Simulation summary

| Compound | Space group | Theory | Result |
|---|---|---|---|
| SrCa2Se3 | Immm | r2SCAN+rVV10 | nearest neighbours (Ca–Se) 2.95 Å; nearest neighbours (Sr–Se) 3.02 Å |
| cesium silver hydride Cs₂AgH₃ | C2/c, no. 15 | r2SCAN | elastic constant (C11) 17.7 GPa; elastic constant (C12) 6.9 GPa; elastic constant (C13) 6.7 GPa; elastic constant (C22) 17.4 GPa; elastic constant (C23) 7.5 GPa; elastic constant (C33) 22.6 GPa |